Sc2Ru5P3 [Cmc2_1]
functional: r²SCAN
(ρλ)_max (worst transport axis): 50.9 ×10⁻¹⁶ Ω m²

Ba2MgGa3Ge4 [P-4m2]
functional: r²SCAN
(ρλ)_max (worst transport axis): 216 ×10⁻¹⁶ Ω m²